Simulation summary

At the r²SCAN level, orthorhombic BaPtGe (space group Pnma, #62) shows a heat of formation of -0.9 eV atom⁻¹. According to r²SCAN+rVV10, tetragonal Ba2PtAgN (space group P4/mmm, #123) has a heat of formation of -0.6 eV atom⁻¹. According to r²SCAN, tetragonal BaGaAsF (space group P4/nmm, #129) has a heat of formation of -2.0 eV atom⁻¹. According to r²SCAN, tetragonal Sc3Au5 (space group P4/mmm, #123) has a heat of formation of -0.9 eV atom⁻¹. According to r²SCAN, cubic Cs4TlCa3F12 (space group Im-3m, #229) has a heat of formation of -3.4 eV atom⁻¹. At the r²SCAN level, tetragonal PdPtAu6 (space group P4/mmm, #123) shows a heat of formation of 0.0 eV atom⁻¹. At the r²SCAN+U level, Mg14ZnCoO16 (space group Pmmm) shows a heat of formation of -2.8 eV atom⁻¹. According to r²SCAN, olivine Cd2GeO4 has a heat of formation of -1.6 eV atom⁻¹. At the r²SCAN level, SrNi4C2 (space group Cmmm) shows a heat of formation of 0.0 eV atom⁻¹. According to r²SCAN, Sc5Rh4Cu (space group P4/mmm) has a heat of formation of -0.9 eV atom⁻¹. According to r²SCAN, Sr2IrPtAl4 (space group Amm2) has a heat of formation of -0.8 eV atom⁻¹. At the r²SCAN level, hexagonal Ce3NiSiS7 (space group P6_3, #173) shows a heat of formation of -1.8 eV atom⁻¹. According to r²SCAN, monoclinic K3Cr4O12(PO4) (space group Cc, #9) has a heat of formation of -2.0 eV atom⁻¹. At the r²SCAN level, monoclinic CuCoS4 (space group P2/m, #10) shows a heat of formation of -0.3 eV atom⁻¹. According to r²SCAN, BaCd2Ge2 (space group I4/mmm) has a heat of formation of -0.4 eV atom⁻¹. According to r²SCAN+rVV10, orthorhombic PbH4Se (space group Cmcm, #63) has a heat of formation of -0.2 eV atom⁻¹. At the r²SCAN+rVV10 level, cubic In4Sb3As (space group P-43m, #215) shows a heat of formation of -0.2 eV atom⁻¹. At the r²SCAN level, tetragonal RbKPdH2 (space group I4mm, #107) shows a heat of formation of -0.3 eV atom⁻¹. At the r²SCAN level, tetragonal Ac2RuO5 (space group I4/m, #87) shows a heat of formation of -2.8 eV atom⁻¹. At the r²SCAN level, tetragonal Pd4Ag3Te (space group I4/mmm, #139) shows a heat of formation of -0.1 eV atom⁻¹. According to r²SCAN, tetragonal Fe3Co2 (space group P4/mmm, #123) has a heat of formation of -0.2 eV atom⁻¹. According to r²SCAN+U, rhombohedral CeV3(BO3)4 (space group R32, #155) has a heat of formation of -2.8 eV atom⁻¹. At the r²SCAN level, Y6Ge2AsS3 (space group C2/m) shows a heat of formation of -1.8 eV atom⁻¹. At the r²SCAN level, rhombohedral Sc4Pt2Al (space group R-3m, #166) shows a heat of formation of -0.9 eV atom⁻¹. According to r²SCAN+rVV10, ZnSc2Te4 spinel has a heat of formation of -1.2 eV atom⁻¹. According to r²SCAN, monoclinic Ca5Pt2Sn5 (space group C2/m, #12) has a heat of formation of -0.8 eV atom⁻¹. According to r²SCAN, orthorhombic ZrTa2C (space group Cmmm, #65) has a heat of formation of -0.5 eV atom⁻¹. At the r²SCAN level, monoclinic La3ScMg (space group C2/m, #12) shows a heat of formation of 0.0 eV atom⁻¹. At the r²SCAN level, hexagonal Hf4SbAsP2 (space group P-6m2, #187) shows a heat of formation of -1.2 eV atom⁻¹. At the r²SCAN level, Pd14ZnAl (space group P4/mmm) shows a heat of formation of -0.3 eV atom⁻¹. At the r²SCAN+rVV10 level, C15H13NO3 (space group P-1) shows a heat of formation of -0.2 eV atom⁻¹. Measurements on Cr0.4Al0.6 (alloy) find a formation enthalpy of -3.6 kcal/mol. According to r²SCAN, cubic Cr2Al3 (space group P4_132, #213) has a heat of formation of -0.1 eV atom⁻¹.